First-principles data

| Compound | Symmetry | System | Functional | Density of states within about 0.4 eV of the Fermi level [states/eV per atom] |
|---|---|---|---|---|
| Ag6Zn6Sn | C2/m | neutral B interstitial (B_i), 26-site supercell | DFT (PBEsol) | 0.251 |